formula	system	method	remark	result
CH3C(ads) on Mo(321)	-	optB88-vdW//rev-vdW-DF2	the same calculation in rev-vdW-DF2 missed its lab check	E_f (vs. CH4(g), H2(g)) 0.95 eV
low-density amorphous InGaZnO4 (mass density 4.75 g/cm³) containing an F_i defect	site occupied as fluoride at defect charge -1, F shared by two In cations 2.26 and 2.28 Å away, electron chemical potential at the CBM, ½F2 reference state	HSE06 (relaxed in HSE06)	a learned potential made the glass; not checked against measurements; one site in one model	E_f (q = -1) -3.48 eV
CCHO(ads) on Ru(10-11)	-	optB88-vdW//rev-vdW-DF2	the same calculation in rev-vdW-DF2 missed its lab check	formation energy relative to CH4(g), H2O(g) and H2(g) 1.76 eV
Rh(cod)Cp adsorbed on Rh(111) precovered with 1.3 (Cp) per nm²	1.57 nm² cell, cod: 1,5-cyclooctadiene	rev-vdW-DF2	this method missed its lab check on clean surfaces	formation energy (against Rh(cod)Cp(g)) -1.18 eV; adsorption energy relative to that on the clean surface (positive = destabilized) 0.36 eV